{"formula": "As2SSe2", "sg": "R-3m", "case": "+2.4% uniaxial deformation along [11-20]", "xc": "PET-OMat-S+D3(BJ) (machine-learned potential)", "strain energy E_s [meV/atom]": 3.088, "axial stress under uniaxial loading (tensile positive) [GPa]": 1.877}
{"formula": "γ-GaSe", "sg": "R3m", "case": "+1% uniaxial strain along [11-20]", "xc": "SevenNet-l3i5+D3(BJ) (machine-learned potential)", "strain energy E_s [meV/atom]": 0.509, "axial stress under uniaxial loading (tensile positive) [GPa]": 0.660}
{"formula": "Y2NBi", "sg": "P4/nmm", "case": "+6.75% shear strain between [100] and [001]", "xc": "PET-MAD-S 1.6 (machine-learned potential)", "strain energy E_s [meV/atom]": 7.261, "τ_shear [GPa]": 1.559}
{"formula": "carbon (C)", "sg": "R-3m", "case": "+0.5% uniaxial deformation along [0001]", "xc": "vdW-DF3-opt1", "strain energy E_s [meV/atom]": -0.052, "axial stress under uniaxial loading (tensile positive) [GPa]": 0.218}
{"formula": "ordered Mg0.25Hg0.75S", "sg": "R3m", "case": "+2.4% (0001) biaxial strain", "xc": "r²SCAN", "strain energy E_s [meV/atom]": 8.501, "mean in-plane stress (negative in compression) [GPa]": 2.273}
{"formula": "SrAg4Zn", "sg": "P-6m2", "case": "+2% (0001) biaxial strain", "xc": "r²SCAN", "strain energy E_s [meV/atom]": 5.226, "mean in-plane stress (negative in compression) [GPa]": 1.805}
{"formula": "CuAl2O4", "sg": "Fd-3m", "case": "-1% uniaxial strain along [001]", "xc": "CHGNet 0.3.0 (machine-learned potential)", "strain energy E_s [meV/atom]": 0.238, "axial stress under uniaxial loading (tensile positive) [GPa]": -0.648}
{"formula": "LaYTa2O8", "sg": "P2", "case": "sheared by +2.4% between the [010] and [001] axes", "xc": "PBEsol", "strain energy E_s [meV/atom]": 1.465, "τ_shear [GPa]": 1.520}
{"formula": "Ta7V", "sg": "Pmmm", "case": "+0.8% (100) biaxial strain", "xc": "PET-OMat-S (machine-learned potential)", "strain energy E_s [meV/atom]": 1.237, "mean in-plane stress (negative in compression) [GPa]": 1.350}
{"formula": "Cu2ZnSnSSe3", "sg": "P1", "case": "-0.5% uniaxial strain along [001]", "xc": "PBEsol", "strain energy E_s [meV/atom]": 0.132, "axial stress under uniaxial loading (tensile positive) [GPa]": -0.355}
{"formula": "CoNi3Cu2", "sg": "P3m1", "case": "+2.4% axial strain along [11-20] at fixed cross-section", "xc": "EAM (force field)", "strain energy E_s [meV/atom]": 5.073, "axial stress under uniaxial loading (tensile positive) [GPa]": 5.682}
{"formula": "Au2ZnSiSe4", "sg": "Pmn2_1", "case": "-3% uniaxial deformation along [001]", "xc": "PBEsol", "strain energy E_s [meV/atom]": 3.646, "axial stress under uniaxial loading (tensile positive) [GPa]": -1.680}
{"formula": "GaAl3SbAs3", "sg": "P3m1", "case": "+2.4% (0001) biaxial strain, out-of-plane dimension fixed", "xc": "r²SCAN", "strain energy E_s [meV/atom]": 14.00, "mean in-plane stress (negative in compression) [GPa]": 3.635}
{"formula": "hexagonal strontium nickelate", "sg": "P6_3/mmc", "case": "-1.5% uniaxial deformation along [1-100]", "xc": "r2SCAN+rVV10", "strain energy E_s [meV/atom]": 1.509, "axial stress under uniaxial loading (tensile positive) [GPa]": -2.772}
{"formula": "Co2WSi3", "sg": "P-4m2", "case": "+1.6% (001) biaxial strain, out-of-plane dimension fixed", "xc": "SOGGA", "strain energy E_s [meV/atom]": 10.24, "mean in-plane stress (negative in compression) [GPa]": 7.574}
{"formula": "MgMoN2", "sg": "P63/mmc", "case": "+1% uniaxial strain along [11-20], other dimensions held", "xc": "CHGNet 0.3.0+D3(BJ) (machine-learned potential)", "strain energy E_s [meV/atom]": 1.085, "axial stress under uniaxial loading (tensile positive) [GPa]": 3.603}